| Compound | Symmetry | Method | Quasiparticle mass renormalisation m*/m_DFT within the Gutzwiller approximation (GA) | Electronic specific heat coefficient per formula unit (Gutzwiller approximation) [mJ/(mol K²)] | Single-component local moment m_rms of the most magnetic site within the Gutzwiller approximation (GA) [μ_B] |
|---|---|---|---|---|---|
| titanium diantimonide | I4/mcm, tetragonal | PBEsol+Gutzwiller | 1.07 | 1.7 | 1.59 |